Task: estimate the r2SCAN+rVV10 result for CHF3 on hydroxylated α-quartz SiO2(0001) with 9.7 geminal (Q2) silanols per nm² (adsorbed without dissociation, 0.70/nm²).
Answer: shortest nonbonded F···Si distance between adsorbate F and surface Si 3.19 Å, largest Δr(C–F) upon adsorption 0.012 Å and largest Δr(C–H) upon adsorption -0.001 Å

Q: What does r2SCAN+rVV10 give for SF6 on mono-H-terminated Si(100)-(2×1), both dimer atoms carrying one H each (adsorbed without dissociation, 0.85/nm²) (remark: at best metastable, as a reacted form is lower in r2SCAN+rVV10)?
A: The shortest nonbonded F···Si distance between adsorbate F and surface Si is 3.63 Å and the largest Δr(S–F) upon adsorption is 0.005 Å.